{"compound": "the gas-phase ligand exchange BH2Br + AlH3 → BH3 + AlH2Br", "method": "ωB97X-D3(BJ)", "ΔS_rxn at 298 K and 1 bar [J/(mol K)]": -0.3, "zero-point energy difference (products minus reactants) [kJ/mol]": 3.2}
{"compound": "the gas-phase protolysis Mo(NH2)2Cl3 + NH3 → Mo(NH2)3Cl2 + HCl", "method": "ωB97X-D3(BJ)", "ΔS_rxn at 298 K and 1 bar [J/(mol K)]": -7.8, "zero-point energy difference (products minus reactants) [kJ/mol]": -7.9}